First-principles data

- beta-N4Si3, Hf(Si)–Si(N) pair: PBE0 (remark: some electrons of Hf_Si–Si_N(-3) may be the host's own) transition level above valence band (-2/-3) 5.46 eV
- rhombohedral FGdO(10-11) surface in #166, terminated by F over Gd, from the bulk band edges: r2SCAN meta-GGA ionization energy 7.32 eV